Simulation summary

1. V₃W (space group Fm-3m, cubic), face: (1 0 0): r2SCAN, with faces that a learned potential relaxed and DFT didn't formation energy of a 5 nm particle, from slabs that a learned potential relaxed and DFT didn't 0.304 eV per atom
2. ordered MgTe₀.₇₅Se₀.₂₅ (space group R32, rhombohedral): r2SCAN+rVV10, with faces that a learned potential relaxed and DFT didn't formation energy of a 5 nm particle, from slabs that a learned potential relaxed and DFT didn't -0.897 eV per atom
3. Sr₃GaN₃ (space group P6₃/m, hexagonal): r2SCAN, with faces that a learned potential relaxed and DFT didn't formation energy of a 5 nm particle, from slabs that a learned potential relaxed and DFT didn't -0.662 eV per atom
4. magnesium nitrate (Mg(NO₃)₂) (space group Pa-3, cubic): PBEsol, with faces that a learned potential relaxed and DFT didn't formation energy of a 5 nm particle, from slabs that a learned potential relaxed and DFT didn't -0.979 eV per atom
5. AlV2O4 (space group Fd-3m): r2SCAN, with faces that a learned potential relaxed and DFT didn't formation energy of a 5 nm particle, from slabs that a learned potential relaxed and DFT didn't -2.668 eV per atom
6. SnGe₈As (space group R-3m, rhombohedral): r2SCAN+rVV10, with faces that a learned potential relaxed and DFT didn't formation energy of a 5 nm particle, from slabs that a learned potential relaxed and DFT didn't 0.145 eV per atom
7. Nb5Tl2Te2 (space group I4/mmm): r2SCAN+rVV10, with faces that a learned potential relaxed and DFT didn't formation energy of a 5 nm particle, from slabs that a learned potential relaxed and DFT didn't -0.021 eV per atom
8. L21 Cu₂MnAl, face: (1 0 0): PBEsol, with faces that a learned potential relaxed and DFT didn't formation energy of a 5 nm particle, from slabs that a learned potential relaxed and DFT didn't 0.092 eV per atom
9. NaLi₂In₃Rh₄F₂₄ (space group R-3, rhombohedral): r2SCAN, with faces that a learned potential relaxed and DFT didn't formation energy of a 5 nm particle, from slabs that a learned potential relaxed and DFT didn't -2.314 eV per atom
10. NiFe₂InTe₃ (space group C2/m, monoclinic): r2SCAN, with faces that a learned potential relaxed and DFT didn't formation energy of a 5 nm particle, from slabs that a learned potential relaxed and DFT didn't -0.055 eV per atom
11. silver antimony selenide (AgSbSe₂) (space group Pnma, orthorhombic): r2SCAN+D4, with faces that a learned potential relaxed and DFT didn't formation energy of a 5 nm particle, from slabs that a learned potential relaxed and DFT didn't -0.132 eV per atom
12. silica (SiO₂) (space group I4/mmm, tetragonal): r2SCAN, with faces that a learned potential relaxed and DFT didn't formation energy of a 5 nm particle, from slabs that a learned potential relaxed and DFT didn't -2.893 eV per atom
13. Li₄DyAl₈ (space group I4/mmm, tetragonal), face: (0 0 1): r2SCAN, with faces that a learned potential relaxed and DFT didn't formation energy of a 5 nm particle, from slabs that a learned potential relaxed and DFT didn't -0.071 eV per atom
14. K₄Mg₂₅ (space group I-43m, cubic), face: (1 0 0): r2SCAN, with faces that a learned potential relaxed and DFT didn't formation energy of a 5 nm particle, from slabs that a learned potential relaxed and DFT didn't 0.256 eV per atom
15. rhombohedral LaAlO3 (space group R-3c): r2SCAN, with faces that a learned potential relaxed and DFT didn't formation energy of a 5 nm particle, from slabs that a learned potential relaxed and DFT didn't -3.463 eV per atom
16. Rh7AsP3 (space group I4/mmm): r2SCAN, with faces that a learned potential relaxed and DFT didn't formation energy of a 5 nm particle, from slabs that a learned potential relaxed and DFT didn't -0.576 eV per atom
17. Sc3B2C3 (space group Cmmm): r2SCAN, with faces that a learned potential relaxed and DFT didn't formation energy of a 5 nm particle, from slabs that a learned potential relaxed and DFT didn't -0.425 eV per atom
18. NaCo₃Se₃ (space group P6₃/m, hexagonal): r2SCAN, with faces that a learned potential relaxed and DFT didn't formation energy of a 5 nm particle, from slabs that a learned potential relaxed and DFT didn't -0.369 eV per atom
19. Fe₁₀Ga₃Sb₄ (space group P6₃/m, hexagonal): r2SCAN, with faces that a learned potential relaxed and DFT didn't formation energy of a 5 nm particle, from slabs that a learned potential relaxed and DFT didn't 0.201 eV per atom
20. Sn₂As (space group R-3m, rhombohedral): rev-vdW-DF2, with faces that a learned potential relaxed and DFT didn't formation energy of a 5 nm particle, from slabs that a learned potential relaxed and DFT didn't 0.091 eV per atom
21. CsHf₃N₄ (space group P6₃/mmc, hexagonal): r2SCAN, with faces that a learned potential relaxed and DFT didn't formation energy of a 5 nm particle, from slabs that a learned potential relaxed and DFT didn't -1.451 eV per atom
22. MgIr (space group P6₃/mmc, hexagonal), face: (0 0 1): r2SCAN, with faces that a learned potential relaxed and DFT didn't formation energy of a 5 nm particle, from slabs that a learned potential relaxed and DFT didn't -0.033 eV per atom
23. LaMn₃Fe₄O₁₂ (space group Im-3, cubic): r2SCAN+U, with faces that a learned potential relaxed and DFT didn't formation energy of a 5 nm particle, from slabs that a learned potential relaxed and DFT didn't -1.980 eV per atom
24. Ta₄C₃Sb₂ (space group P-3m1, trigonal): r2SCAN+rVV10, with faces that a learned potential relaxed and DFT didn't formation energy of a 5 nm particle, from slabs that a learned potential relaxed and DFT didn't -0.383 eV per atom
25. YPd5Tl2 (space group I4/mmm), face: (0 0 1): r2SCAN, with faces that a learned potential relaxed and DFT didn't formation energy of a 5 nm particle, from slabs that a learned potential relaxed and DFT didn't -0.283 eV per atom
26. indium monoselenide (InSe) (space group I4/mcm, tetragonal): r2SCAN+rVV10, with faces that a learned potential relaxed and DFT didn't formation energy of a 5 nm particle, from slabs that a learned potential relaxed and DFT didn't -0.471 eV per atom
27. KTbGeSeS₃ (space group P2₁2₁2₁, orthorhombic): PBEsol, with faces that a learned potential relaxed and DFT didn't formation energy of a 5 nm particle, from slabs that a learned potential relaxed and DFT didn't -1.163 eV per atom
28. LiHg₂AlO₄ (space group P2/c, monoclinic): r2SCAN, with faces that a learned potential relaxed and DFT didn't formation energy of a 5 nm particle, from slabs that a learned potential relaxed and DFT didn't -1.496 eV per atom
29. gallium ferrite (FeGaO₃) (space group R-3, rhombohedral): r2SCAN+U+rVV10, with faces that a learned potential relaxed and DFT didn't formation energy of a 5 nm particle, from slabs that a learned potential relaxed and DFT didn't -1.793 eV per atom
30. Pt₂Sc₂O₇ (space group Fd-3m, cubic): r2SCAN, with faces that a learned potential relaxed and DFT didn't formation energy of a 5 nm particle, from slabs that a learned potential relaxed and DFT didn't -1.960 eV per atom
31. orthorhombic CuGeO3 (space group Pmma): r2SCAN+rVV10, with faces that a learned potential relaxed and DFT didn't formation energy of a 5 nm particle, from slabs that a learned potential relaxed and DFT didn't -1.329 eV per atom
32. Ba₄As₃ (space group I-43d, cubic), face: (1 0 0): PBEsol, with faces that a learned potential relaxed and DFT didn't formation energy of a 5 nm particle, from slabs that a learned potential relaxed and DFT didn't -0.964 eV per atom